First-principles data

| crystal | case | functional | remark | C_Q(¹⁷O) [MHz] | asymmetry ηQ of the quadrupole coupling tensor |
|---|---|---|---|---|---|
| a-InGaZnO₄ (low density, 5.24 g/cc) | O atom (bonded to 2 Ga and 1 Zn; 2.78 Å from the defect) at interstitial H (charge -1; as H on metal; nearest metals Zn at 1.7 Å, Zn at 1.8 Å, Ga at 3.3 Å, In at 3.5 Å and In at 3.6 Å) | DFT (r2SCAN) | such values missed their lab check; a learned potential made the glass; usually not the lowest form at this charge; includes a lasting rearrangement of the glass | 5.04 | 0.59 |
| a-InGaZnO (In:Ga:Zn = 4:2:3) | O atom (bonded to 4 In; 3.91 Å from the defect) at interstitial H (charge +1; as a hydroxyl; nearest metals Zn at 2.5 Å, Zn at 2.7 Å, Zn at 2.8 Å, In at 2.9 Å and Ga at 3.6 Å) | DFT (r2SCAN) | such values missed their lab check; a learned potential made the glass | 1.53 | 0.77 |